First-principles data

Cu1 O3 Ta1 [Cmcm, no. 63] was studied in PBE+U, where its electron effective mass equals 0.99 m0.

ZrF4 [Ccce] (at 6 GPa) was studied in DFT (LDA) (remark: doubtful), where its electron effective mass equals 2.89 m0.

Within vdW-DF-C09, BN (boron nitride) [P63/mmc, no. 194] (-0.5% (0001) biaxial strain) is found to have an electron effective mass of 0.54 m0.

Within DFT (PBE), Ge3SiO8 [P2/m] (-1% biaxial strain in the (100) plane) is found to have an electron effective mass of 0.27 m0.

Within DFT (PBEsol), C7 Si6 Sn1 [R3m, no. 160] is found to have an electron effective mass of 0.41 m0.

Within DFT (PBEsol), Sc2MgCdGa2O8 [Pm] is found to have an electron effective mass of 0.36 m0.

Al3 B1 N2 P2 [Pm, no. 6] was studied in DFT (LDA), where its electron effective mass equals 0.36 m0.

Within DFT (PBE), spinel CdIn2O4 [Fd-3m] (+2.25% biaxial strain in the (110) plane, other dimensions held) is found to have an electron effective mass of 0.14 m0.

NiO [R-3m] was studied in PBEsol+U, where its electron effective mass equals 0.29 m0.

Within GFN1-xTB (tight binding), Cl3 Cu4 I1 [P-43m, no. 215] (-2% (111) biaxial strain) is found to have an electron effective mass of 0.33 m0.

Within PBE+D3(BJ), Mo1 S3 Se5 W3 [P3m1, no. 156] (-2.4% (0001) biaxial strain) is found to have an electron effective mass of 0.53 m0.

Br1 Cl3 K4 [R-3m, no. 166] (+3% (0001) biaxial strain) was studied in DFT (r2SCAN), where its electron effective mass equals 0.44 m0.